Within rev-vdW-DF2, ordered In0.8Ga0.2P in I-4, no. 82 is found to have a volume per atom of 25 Å^3/atom.